{"compound": "an isolated pair of neutral Cs and Os atoms", "system": "lowest electronic state found, relative to the separate atoms", "method": "scalar-relativistic ωB97M-V", "remark": "not checked against measurements", "interatomic potential at 0.4 Å [eV]": 8793.6, "interatomic potential at 0.45 Å [eV]": 6109.6, "interatomic potential at 0.5 Å [eV]": 4399.5, "interatomic potential at 0.6 Å [eV]": 2444.0, "interatomic potential at 0.7 Å [eV]": 1411.0, "interatomic potential at 0.8 Å [eV]": 841.1}
{"compound": "freestanding (101)-oriented HfO2 thin film 8 cation layers thick, cut from the ferroelectric orthorhombic Pca2_1 phase", "system": "polar axis: c, adsorbed H2O: 5 per face, cell area: 36 Å²", "method": "r²SCAN+rVV10", "remark": "not checked against measurements; includes the effect of the field from its faces' net charge; it may have no barrier to the lower form; only metastable", "slab energy in excess of the bulk crystal and free H2O at 0 K, divided by the total area of both surfaces [J m⁻²]": -0.571, "energy with respect to the bulk monoclinic (P21/c) phase and isolated H2O at 0 K [meV per cation]": -117.4, "ΔE above the lowest-energy configuration found for the same film [meV per cation]": 14}
{"compound": "F_i in an m-HfO2(001) stack with Ti3AlC(001) electrodes on both sides", "system": "4.1 Å into the electrode, measured from interface 1, 7.5×10¹³/cm²", "method": "r2SCAN meta-GGA", "remark": "one site in one model; only its sign was checked against measurements", "ΔΦB,n (> 0 when the effective work function increases) [eV]": 0.00}
{"compound": "N in place of one Ru atom in the top plane of the Ru(10-10) surface", "system": "N relaxes off the site", "method": "RPBE on rescaled rev-vdW-DF2 geometries", "remark": "the same calculation in rev-vdW-DF2 missed its lab check on pure metals; metastable, as the impurity lies lower away from the site", "ΔE for host + NH3(g) → host with N in place of one Ru + 3/2 H2(g) + Ru(s) [eV]": 1.72, "segregation energy E_seg with respect to the same type of site at a depth of 4.6 Å (negative if this site is favoured) [eV]": -2.59}
{"compound": "Mg in place of one Ta atom 4.0 Å below the Al-terminated Al3Ta(110) surface", "method": "r²SCAN+rVV10 on rescaled rev-vdW-DF2 geometries", "remark": "the same calculation in rev-vdW-DF2 missed its lab check on pure metals", "substitution energy of Mg for Ta relative to bulk Mg and bulk Ta [eV]": 1.93}
{"compound": "layered hexagonal (held flat) GaN with Zn on 16.7% of the cation sites and Ta on 8.33% of the cation sites", "system": "stress-free, one quasi-random Ga36Zn8Ta4N48 cell", "method": "r2SCAN meta-GGA", "remark": "not checked against measurements", "total energy relative to the wurtzite structure [meV per formula unit]": 380.3}
{"compound": "OH/H-terminated Si(100)-(2×1) (one of each per dimer, all OH on the same side of the dimer row)", "system": "N atom (in C6H16HfN2; bonded to 2 C and Hf; one of 2 alike) of the adsorbed product of the step O-H* + O-Hf(NEtMe)3* → (O)2Hf(NEtMe)2* + HNEtMe (earlier: Hf(NEtMe)4 binds at O-H and loses NEtMe as HNEtMe), θ = 0.85 nm⁻²", "method": "PBEsol ΔSCF on r²SCAN+rVV10 geometries", "remark": "not checked against measurements; the product may have lower forms", "EB(N 1s) − EB(N 1s of N bonded to 2 C and one Hf in gaseous TEMAH) [eV]": -0.50}
{"compound": "a-InGaZnO (In:Ga:Zn = 5:1:6)", "system": "Zn atom (bonded to 4 O; 3.36 Å from the defect) at interstitial H (charge +1; as a hydroxyl; nearest metals Zn at 2.6 Å, Zn at 2.6 Å, In at 2.6 Å, Zn at 2.8 Å and Zn at 2.8 Å)", "method": "r2SCAN meta-GGA", "remark": "not checked against measurements; a learned potential made the glass; includes a lasting rearrangement of the glass; without the cell's charged background, about 0.2 eV higher per unit of positive charge; with the core hole its sign may differ", "initial-state zinc 1s core-electron binding energy minus its mean value in the film without defects [eV]": -0.02, "initial-state contribution to the Zn 1s binding energy shift, referenced to the same atom with no defect present [eV]": -0.07}
{"compound": "loss of one I atom from adsorbed Al(CH2CHCH2)I2 to the Al/Rh-terminated RhAl(110) surface, leaving Al(CH2CHCH2)I* and I*", "method": "harmonic transition-state theory on optB88-vdW//rev-vdW-DF2", "remark": "the same calculation in rev-vdW-DF2 missed its lab check on barriers", "log10 of the forward rate coefficient in s⁻¹ at 200 °C": 12.3, "log10 of the forward rate coefficient in s⁻¹ at 300 °C": 12.3, "log10 of the forward rate coefficient in s⁻¹ at 400 °C": 12.3, "log10 of the reverse rate constant in s⁻¹ at 300 °C, per site at unit coverages": 12.6, "log10 γ at 300 °C, γ = reaction probability per gas-surface collision": 0.0}
{"compound": "a 5-layer stack of WSe2 in AbA BcB AbA BaB AcA stacking", "system": "sites lettered from the bottom, anions in capitals", "method": "r²SCAN+rVV10", "cell parameter a (kept at the isolated-layer value) [Å]": 3.303}
{"compound": "Pt", "space_group": "Fm-3m, cubic", "system": "1/2⟨110⟩ dislocation of edge character, Burgers vector b = 1/2⟨110⟩, line direction ξ = ⟨112⟩, glide on (111), dipole supercell, d_core–core = 25 Å", "method": "r²SCAN on PBEsol geometries", "remark": "not checked against measurements", "line energy of the dislocation, sum of core energy and elastic strain energy [eV/Å]": 0.708}
{"compound": "hydroxylated monoclinic ZrO2(-111), with 4.5 bridging OH per nm², carrying the product of O-H* + RuO4 → O-RuO3(OH)*", "system": "reaction RuO3(OH)* + H2 → (RuO3(OH)·H2)* (with its H-H bond parted), 1.33 nm² cell", "method": "r²SCAN+rVV10", "length of the new H-O bond in the product (shorter of two) [Å]": 0.97, "length of the new H-O bond in the product (longer of two) [Å]": 0.97}
{"compound": "gaseous SiH2(SMe)⁺", "system": "singlet, cation of: dihydrido(methanethiolato)silicon", "method": "ωB97X-D3(BJ)", "Hirshfeld partial charge on silicon [e]": 0.64, "Hirshfeld charge per terminal H on the central Si atom [e]": 0.02, "Hirshfeld charge on the methanethiolato ligand [e]": 0.33}
{"compound": "SiIOCH(CH2N(CH3)2)(CH3) adsorbed on Ni-terminated δ-Ni2Si(100) (axes b < a < c)", "method": "r²SCAN+rVV10//rev-vdW-DF2", "remark": "the same calculation in rev-vdW-DF2 missed its lab check", "formation energy (against CH4(g), NH3(g), H2O(g), SiH4(g), HI(g) and H2(g)) [eV]": 0.48}
{"compound": "CHCH2CHC on Ir(211)", "method": "r²SCAN+rVV10//rev-vdW-DF2", "remark": "the same calculation in rev-vdW-DF2 missed its lab check", "ΔE_form (ref. CH4(g) and H2(g)) [eV]": 3.42}
{"compound": "bare amorphous InGaZnO4", "system": "surface O atom (bonded to Zn, and to Ta of the adsorbate; 0.3 Å below the adsorbate-free surface's top heavy atom) beside the adsorbed product of the step Ta(NMe2)5 → Ta(NMe2)4* + NMe2*, coverage 0.86 per nm²", "method": "r²SCAN on r²SCAN+rVV10 geometries", "remark": "one small patch, and a learned potential made the glass; the product may have lower forms", "ground-state Bader charge of O [e]": -1.21, "Q_Bader of O (final state, incl. core-hole charge) [e]": -0.76}